Computed values

DFT-r2SCAN gives Au2Ga3Hf2IrZr (space group #38) an absorption cross section per particle volume (C_abs/V) for a small sphere immersed in water, 400 to 700 nm of 12 μm²/μm³ and an absorption cross section per particle volume (C_abs/V) for a small sphere immersed in water, 700 to 1350 nm of 5.1 μm²/μm³.
DFT-r2SCAN gives Ba5CaMg4 (space group P4/mmm) a mean atomic volume of 44.6 Å3/atom.
DFT-r2SCAN predicts that PtYZn4 (space group #63) has a L* (CIELAB colour) of 87, a CIELAB a* of -1, a CIE 1976 b* coordinate of 10 and a CIELAB chroma C* of 10.
DFT-r2SCAN gives Ru3PtGa4 (space group Pmmm) an unscreened Drude ħω_p of 5.26 eV, an unscreened plasma energy (minimum over polarisation directions) of 4.79 eV, a lowest volume plasmon energy E_p of 21.12 eV, a solar-weighted absorptance of an optically thick sample of 45 %, a luminous transmittance of a 10 nm thick film of 28 % and a width of the hyperbolic region of 0.00 eV.
DFT-r2SCAN gives CrLi4O12Po2W (space group #1) a heat of formation of -1.81 eV atom⁻¹.
DFT-r2SCAN gives vaterite-type BErO3 (space group #15) an energy separation between the two highest valence bands of 0.00 eV.
DFT-r2SCAN gives NbZn2Zr3 (space group #123) an ε_1 at 633 nm of 1.5 and an Im(ε) at 633 nm of 19.
r2SCAN+rVV10 gives AgBr6IRb (space group #44) a barycentre of the filled part of the Br 4p band referenced to the valence band edge E_v of -2.04 eV.